Q: What does SCAN give for MgPbO2 (P4mm)?
A: The average electron effective mass is 0.39 m₀.

Task: estimate the DFT (PBEsol) result for Mg2SnSiN4 (I-4) (-3% biaxial strain in the (001) plane).
Answer: average electron effective mass 0.26 m₀

Q: What does DFT (PBE) give for InAlO3 (Cm)?
A: The average electron effective mass is 0.27 m₀.

Task: estimate the DFT (PBEsol) result for Ba2ZrPbO6 (I4/m) ((001) in-plane biaxial strain of +1.6%, no out-of-plane cell relaxation).
Answer: average electron effective mass 0.37 m₀

Q: What does rev-vdW-DF2 give for boron nitride (P-6m2) (remark: doubtful: the k-points may have missed a band edge, or a crossing of bands)?
A: The average electron effective mass is 0.85 m₀.

Task: estimate the DFT (PBE) result for cubic trilithium bismuthide (+1.2% (001) biaxial strain).
Answer: average electron effective mass 0.36 m₀

Q: What does GLLB-SC give for 2H-SnS2 (P-3m1)?
A: The average electron effective mass is 0.42 m₀.

Task: estimate the mBJ result for RbBiO2 (R-3m).
Answer: average electron effective mass 0.43 m₀

Task: estimate the PBE+D3(BJ) result for In3Al2As3P2 (R3m).
Answer: average electron effective mass 0.06 m₀

Task: estimate the DFT (PBE) result for HfSnSi2O8 (I-4m2).
Answer: average electron effective mass 0.41 m₀

Q: What does DFT (r2SCAN) give for LiLaTi2O6 (I-42m) (at 6 GPa) (remark: doubtful)?
A: The average electron effective mass is 0.78 m₀.

Task: estimate the DFT (PBEsol) result for LaLuAl2O6 (I-42m) (-2.4% biaxial strain in the (100) plane).
Answer: average electron effective mass 0.69 m₀

Task: estimate the DFT (PBEsol) result for hafnium(IV) silicate (P2) (ε = -2.25% along [010], all other strain components zero).
Answer: average electron effective mass 0.61 m₀

Q: What does WC give for LaH2F (P6/mmm) (remark: doubtful)?
A: The average electron effective mass is 0.48 m₀.

Q: What does optB88-vdW give for WMoSe2Te2 (P3m1) (at 0.5 GPa)?
A: The average electron effective mass is 0.47 m₀.

Task: estimate the RPBE result for lanthanum orthotantalate (P2/c).
Answer: average electron effective mass 1.70 m₀